- tetragonal Fe1 Mn3 Pt4 (P4/mmm): DFT-PBEsol (remark: not the ground state) bulk modulus B 178 GPa